First-principles data

aqueous cleavage of the Si-Sb bond of SiH2(OH)-SbH2 (a cluster model of antimony-doped silicon) by water (helped by H3PO4), adduct-free direct pathway, 1 M etchant, 3 added explicit waters; r2SCAN-D4/SMD//B3LYP-D4 (remark: this method missed its lab check; the change with temperature is unreliable); log10 of the Eyring rate constant per bond (s⁻¹) at 80 °C and 1 M etchant: 1.2; log10 of the Eyring rate constant per bond (s⁻¹) at 160 °C and 1 M etchant: 1.4